Calculated properties

formula  case  method  remark  mean size of the quadrupole coupling C_Q of ¹¹⁵In (over all) [MHz]  mean size of the quadrupole coupling C_Q of ¹¹⁵In (over the 8 bonded to 5 O) [MHz]  mean size of the quadrupole coupling C_Q of ¹¹⁵In (over the 4 bonded to 6 O) [MHz]
amorphous oxide with a metal composition of In:Ga:Zn = 1:4:1  12 In atoms, quenched sample no. 3, free of defects  HSE06 on r2SCAN geometries  such values missed their lab check, which had only other elements; a learned potential made the glass  219  259  139